First-principles data

Within HSE06, orthorhombic RbTlCu₂I₄ in I222 is found to have a theoretical lowest direct bandgap of 3.75 eV, a bandgap calculated with spin–orbit coupling (SOC) of 2.92 eV and a theoretical lowest direct bandgap including spin-orbit interaction of 3.01 eV.
trigonal Pb₃Zn₃(TeO₆)(PO₄)₂ in P321 was studied in HSE06, where its theoretical lowest direct bandgap equals 4.90 eV, its bandgap calculated with spin–orbit coupling (SOC) equals 4.45 eV and its theoretical lowest direct bandgap including spin-orbit interaction equals 4.66 eV. In the lab, it shows a band gap of 4.9 eV (trigonal).